First-principles data

At the HSE06 level, BaEu2ZnO5 in Pnma shows a calculated energy gap of 3.13 eV.
According to G₀W₀@PBE, B2 cesium chloride (r2SCAN+rVV10 optimized structure) has a calculated energy gap of 8.03 eV. Measurements on CsCl (Pm-3m) find a band gap of 8.3 eV.